DFT results

Q: What does GGA-PBE give for Fe₂CoO₃(001) in I4/mmm, No. 139 (6.3 Å thin film)?
A: The magnetic moment is 1.8 μB per atom.

Task: estimate the r²SCAN result for the (110) surface of D03 Fe3Ga in Fm-3m (8.0 Å film).
Answer: magnetic moment 1.9 μB per atom

Task: estimate the PBE+D3(BJ) result for a 2D sheet of AgP₂VSe₆ in C2, No. 5 (2-layer stack).
Answer: magnetic moment 0.2 μB per atom

Q: What does GGA-PBE give for PVO₄ in I4̄, No. 82?
A: The magnetic moment is 0.3 μB per atom.

Task: estimate the GGA-PBE result for NiFe(101̄0) in R3̄m, No. 166 (3.6 Å thin film).
Answer: magnetic moment 1.8 μB per atom

Q: What does GGA-PBE give for the (100) surface of Ni2Cu in I4/mmm (6.2 Å film)?
A: The magnetic moment is 0.4 μB per atom.

Task: estimate the HSE06 result for Fe₂O₃(0001) in R3̄c, No. 167 (4.4 Å thin film).
Answer: magnetic moment 1.2 μB per atom

Q: What does GGA-PBEsol give for MnFe₂(0001) in P3̄m1, No. 164 (9.5 Å thin film) (remark: doubtful)?
A: The magnetic moment is 1.2 μB per atom.

Q: What does r²SCAN give for Ni in Fm3̄m, No. 225?
A: The magnetic moment is 0.7 μB per atom.
Experiment gives it a saturation moment per atom of 0.606 μB (extrapolated to 0 K).

Q: What does GGA-PBE give for face-centered cubic Co?
A: The magnetic moment is 1.6 μB per atom.
When it is measured, the saturation moment per atom is 1.7 μB (fcc, approximate value).

Task: estimate the GGA-PBE result for CrAu₄(110) in I4/m, No. 87 (13.8 Å thin film).
Answer: magnetic moment 0.8 μB per atom

Task: estimate the GGA-PBE result for Co₃Cu₃Al₂(101̄0) in R3̄m, No. 166 (5.8 Å thin film).
Answer: magnetic moment 0.4 μB per atom

Q: What does GGA-PBEsol give for Ir₂Co(100) in Immm, No. 71 (5.3 Å thin film) (remark: doubtful)?
A: The magnetic moment is 0.6 μB per atom.

Task: estimate the GGA-PBE result for the (10-10) surface of NiAs-type CrSe in P63/mmc (13.1 Å film) (remark: not the ground state).
Answer: magnetic moment 2.0 μB per atom

Q: What does GGA-PBEsol give for FeCo₂Ni₃(100) in C2/m, No. 12 (4.0 Å thin film)?
A: The magnetic moment is 1.4 μB per atom.

Task: estimate the r²SCAN result for Ba₂ZrRuO₆ in C2/m, No. 12.
Answer: magnetic moment 0.2 μB per atom